| Compound | Method | Remark | Result |
|---|---|---|---|
| glassy Ge$_{24}$As$_{10}$Sb$_{8}$Te$_{58}$ (at.%) | r2SCAN+rVV10 | a learned potential made the glass | harmonic specific heat at 100 K 0.181 kJ/(kg K); harmonic specific heat at 150 K 0.204 kJ/(kg K); harmonic specific heat at 200 K 0.215 kJ/(kg K); harmonic specific heat at 250 K 0.220 kJ/(kg K); harmonic specific heat at 300 K 0.223 kJ/(kg K); harmonic specific heat at 400 K 0.226 kJ/(kg K) |
| glassy Al$_{0.5}$Si$_{0.5}$O$_{0.7}$N$_{0.7}$ | r2SCAN+rVV10 | a learned potential made the glass | harmonic specific heat at 100 K 0.201 kJ/(kg K); harmonic specific heat at 150 K 0.362 kJ/(kg K); harmonic specific heat at 200 K 0.509 kJ/(kg K); harmonic specific heat at 250 K 0.633 kJ/(kg K); harmonic specific heat at 300 K 0.737 kJ/(kg K); harmonic specific heat at 400 K 0.887 kJ/(kg K) |
| glassy Ge$_{36}$Se$_{64}$ (at.%) | r2SCAN+rVV10 | a learned potential made the glass | harmonic specific heat at 500 K 0.318 kJ/(kg K); harmonic specific heat at 600 K 0.320 kJ/(kg K) |
| amorphous Hf93Al7 oxynitride with 50% N | r2SCAN+rVV10 | a learned potential made the glass | harmonic specific heat at 100 K 0.109 kJ/(kg K); harmonic specific heat at 150 K 0.158 kJ/(kg K); harmonic specific heat at 200 K 0.198 kJ/(kg K); harmonic specific heat at 250 K 0.228 kJ/(kg K); harmonic specific heat at 300 K 0.251 kJ/(kg K); harmonic specific heat at 400 K 0.280 kJ/(kg K) |
| glassy As$_{17}$Sb$_{23}$P$_{9}$Se$_{51}$ (at.%) | r2SCAN+rVV10 | a learned potential made the glass | harmonic specific heat at 100 K 0.212 kJ/(kg K); harmonic specific heat at 150 K 0.249 kJ/(kg K); harmonic specific heat at 200 K 0.267 kJ/(kg K); harmonic specific heat at 250 K 0.277 kJ/(kg K); harmonic specific heat at 300 K 0.283 kJ/(kg K); harmonic specific heat at 400 K 0.289 kJ/(kg K) |
| glassy Ta$_{51}$Cu$_{27}$N$_{22}$ (at.%) | r2SCAN | a learned potential made the glass | harmonic specific heat at 500 K 0.210 kJ/(kg K); harmonic specific heat at 600 K 0.214 kJ/(kg K) |
| glassy (HfO$_{2}$)$_{0.32}$(TeO$_{2}$)$_{0.68}$ | r2SCAN+rVV10 | a learned potential made the glass | harmonic specific heat at 500 K 0.382 kJ/(kg K); harmonic specific heat at 600 K 0.394 kJ/(kg K) |
| glassy (Ta$_{2}$O$_{5}$)$_{0.786}$(SiO$_{2}$)$_{0.214}$ | r2SCAN+rVV10 | a learned potential made the glass | harmonic specific heat at 500 K 0.369 kJ/(kg K); harmonic specific heat at 600 K 0.383 kJ/(kg K) |
| amorphous Ge39P5Te56 | r2SCAN+rVV10 | a learned potential made the glass | harmonic specific heat at 500 K 0.243 kJ/(kg K); harmonic specific heat at 600 K 0.244 kJ/(kg K) |
| glassy (HfO$_{2}$)$_{0.335}$(TiO$_{2}$)$_{0.292}$(ZrO$_{2}$)$_{0.292}$(Y$_{2}$O$_{3}$)$_{0.081}$ | r2SCAN+rVV10 | a learned potential made the glass | harmonic specific heat at 500 K 0.474 kJ/(kg K); harmonic specific heat at 600 K 0.490 kJ/(kg K) |
| glassy 63.3In$_{2}$O$_{3}$·13SnO$_{2}$·23.7ZnO | r2SCAN+rVV10 | a learned potential made the glass | harmonic specific heat at 100 K 0.170 kJ/(kg K); harmonic specific heat at 150 K 0.246 kJ/(kg K); harmonic specific heat at 200 K 0.303 kJ/(kg K); harmonic specific heat at 250 K 0.344 kJ/(kg K); harmonic specific heat at 300 K 0.373 kJ/(kg K); harmonic specific heat at 400 K 0.408 kJ/(kg K) |
| melt-quenched amorphous La$_{50}$Ti$_{50}$ (at.%) | r2SCAN | a learned potential made the glass; the alloy has partly unmixed | harmonic specific heat at 100 K 0.204 kJ/(kg K); harmonic specific heat at 150 K 0.233 kJ/(kg K); harmonic specific heat at 200 K 0.247 kJ/(kg K); harmonic specific heat at 250 K 0.254 kJ/(kg K); harmonic specific heat at 300 K 0.257 kJ/(kg K); harmonic specific heat at 400 K 0.262 kJ/(kg K) |
| glassy (HfO$_{2}$)$_{0.81}$(BaO)$_{0.19}$ | r2SCAN+rVV10 | a learned potential made the glass | harmonic specific heat at 100 K 0.125 kJ/(kg K); harmonic specific heat at 150 K 0.179 kJ/(kg K); harmonic specific heat at 200 K 0.220 kJ/(kg K); harmonic specific heat at 250 K 0.251 kJ/(kg K); harmonic specific heat at 300 K 0.273 kJ/(kg K); harmonic specific heat at 400 K 0.301 kJ/(kg K) |
| amorphous Ti75Ta25 oxide | r2SCAN+rVV10 | a learned potential made the glass | harmonic specific heat at 100 K 0.186 kJ/(kg K); harmonic specific heat at 150 K 0.293 kJ/(kg K); harmonic specific heat at 200 K 0.379 kJ/(kg K); harmonic specific heat at 250 K 0.444 kJ/(kg K); harmonic specific heat at 300 K 0.493 kJ/(kg K); harmonic specific heat at 400 K 0.556 kJ/(kg K) |
| glassy 70TeO$_{2}$·19WO$_{3}$·7Na$_{2}$O·4Nb$_{2}$O$_{5}$ | r2SCAN+rVV10 | a learned potential made the glass | harmonic specific heat at 100 K 0.183 kJ/(kg K); harmonic specific heat at 150 K 0.255 kJ/(kg K); harmonic specific heat at 200 K 0.308 kJ/(kg K); harmonic specific heat at 250 K 0.348 kJ/(kg K); harmonic specific heat at 300 K 0.377 kJ/(kg K); harmonic specific heat at 400 K 0.415 kJ/(kg K) |
| amorphous Co68Fe18B9Sc5 | r2SCAN | a learned potential made the glass | harmonic specific heat at 500 K 0.449 kJ/(kg K); harmonic specific heat at 600 K 0.454 kJ/(kg K) |
| glassy (ZrO$_{2}$)$_{0.355}$(TiO$_{2}$)$_{0.323}$(HfO$_{2}$)$_{0.247}$(Al$_{2}$O$_{3}$)$_{0.075}$ | r2SCAN+rVV10 | a learned potential made the glass | harmonic specific heat at 500 K 0.535 kJ/(kg K); harmonic specific heat at 600 K 0.555 kJ/(kg K) |
| glassy (TiO$_{2}$)$_{0.61}$(HfO$_{2}$)$_{0.39}$ | r2SCAN+rVV10 | a learned potential made the glass | harmonic specific heat at 500 K 0.504 kJ/(kg K); harmonic specific heat at 600 K 0.523 kJ/(kg K) |
| glassy Si$_{0.95}$Ba$_{0.05}$O$_{1.442}$N$_{0.338}$ | r2SCAN+rVV10 | a learned potential made the glass | harmonic specific heat at 500 K 0.883 kJ/(kg K); harmonic specific heat at 600 K 0.943 kJ/(kg K) |
| glassy Hf$_{0.5}$Y$_{0.39}$Si$_{0.11}$O$_{1.475}$N$_{0.22}$ | r2SCAN+rVV10 | a learned potential made the glass | harmonic specific heat at 500 K 0.389 kJ/(kg K); harmonic specific heat at 600 K 0.402 kJ/(kg K) |
| glassy Si$_{74}$N$_{17}$H$_{9}$ (density 2.413 g/cm³) | r2SCAN+rVV10 | a learned potential made the glass | harmonic specific heat at 100 K 0.271 kJ/(kg K); harmonic specific heat at 150 K 0.440 kJ/(kg K); harmonic specific heat at 200 K 0.573 kJ/(kg K); harmonic specific heat at 250 K 0.674 kJ/(kg K); harmonic specific heat at 300 K 0.749 kJ/(kg K); harmonic specific heat at 400 K 0.849 kJ/(kg K) |
| amorphous Al80B20 oxide | r2SCAN+rVV10 | a learned potential made the glass | harmonic specific heat at 100 K 0.225 kJ/(kg K); harmonic specific heat at 150 K 0.400 kJ/(kg K); harmonic specific heat at 200 K 0.558 kJ/(kg K); harmonic specific heat at 250 K 0.691 kJ/(kg K); harmonic specific heat at 300 K 0.799 kJ/(kg K); harmonic specific heat at 400 K 0.952 kJ/(kg K) |
| melt-quenched amorphous Co$_{80}$Hf$_{20}$ (at.%) | r2SCAN | a learned potential made the glass | harmonic specific heat at 500 K 0.294 kJ/(kg K); harmonic specific heat at 600 K 0.296 kJ/(kg K) |
| glassy (SiO$_{2}$)$_{0.565}$(MgO)$_{0.305}$(Al$_{2}$O$_{3}$)$_{0.13}$ | r2SCAN+rVV10 | a learned potential made the glass | harmonic specific heat at 500 K 1.01 kJ/(kg K); harmonic specific heat at 600 K 1.07 kJ/(kg K) |
| glassy Zr$_{0.4}$Hf$_{0.39}$Al$_{0.21}$O$_{1.703}$N$_{0.128}$ | r2SCAN+rVV10 | a learned potential made the glass | harmonic specific heat at 100 K 0.142 kJ/(kg K); harmonic specific heat at 150 K 0.221 kJ/(kg K); harmonic specific heat at 200 K 0.285 kJ/(kg K); harmonic specific heat at 250 K 0.333 kJ/(kg K); harmonic specific heat at 300 K 0.369 kJ/(kg K); harmonic specific heat at 400 K 0.416 kJ/(kg K) |
| melt-quenched amorphous Zr$_{80}$Co$_{20}$ (at.%) | r2SCAN | a learned potential made the glass | harmonic specific heat at 100 K 0.215 kJ/(kg K); harmonic specific heat at 150 K 0.254 kJ/(kg K); harmonic specific heat at 200 K 0.270 kJ/(kg K); harmonic specific heat at 250 K 0.278 kJ/(kg K); harmonic specific heat at 300 K 0.283 kJ/(kg K); harmonic specific heat at 400 K 0.288 kJ/(kg K) |
| amorphous Sb36Ge19Te28S17 | r2SCAN+rVV10 | a learned potential made the glass | harmonic specific heat at 500 K 0.248 kJ/(kg K); harmonic specific heat at 600 K 0.250 kJ/(kg K) |
| glassy (TiO$_{2}$)$_{0.675}$(Bi$_{2}$O$_{3}$)$_{0.265}$(Nb$_{2}$O$_{5}$)$_{0.06}$ | r2SCAN+rVV10 | a learned potential made the glass | harmonic specific heat at 500 K 0.435 kJ/(kg K); harmonic specific heat at 600 K 0.449 kJ/(kg K) |
| glassy (HfO$_{2}$)$_{0.79}$(ZrO$_{2}$)$_{0.15}$(BaO)$_{0.06}$ | r2SCAN+rVV10 | a learned potential made the glass | harmonic specific heat at 500 K 0.339 kJ/(kg K); harmonic specific heat at 600 K 0.350 kJ/(kg K) |
| melt-quenched amorphous Co$_{55}$Al$_{18}$Sc$_{5}$B$_{22}$ (at.%) | r2SCAN | a learned potential made the glass | harmonic specific heat at 100 K 0.232 kJ/(kg K); harmonic specific heat at 150 K 0.345 kJ/(kg K); harmonic specific heat at 200 K 0.418 kJ/(kg K); harmonic specific heat at 250 K 0.466 kJ/(kg K); harmonic specific heat at 300 K 0.497 kJ/(kg K); harmonic specific heat at 400 K 0.535 kJ/(kg K) |
| glassy Ge$_{33}$Te$_{29}$Se$_{7}$S$_{31}$ (at.%) | r2SCAN+rVV10 | a learned potential made the glass | harmonic specific heat at 500 K 0.317 kJ/(kg K); harmonic specific heat at 600 K 0.320 kJ/(kg K) |
| glassy Ge$_{37}$Sb$_{14}$Te$_{49}$ (at.%) | r2SCAN+rVV10 | a learned potential made the glass | harmonic specific heat at 500 K 0.232 kJ/(kg K); harmonic specific heat at 600 K 0.233 kJ/(kg K) |